(114)-oriented ErPt5Ga2 surface in #139; r2SCAN; work function 4.75 eV
(100)-oriented WRu2Ir surface in #40; r2SCAN; work function 4.91 eV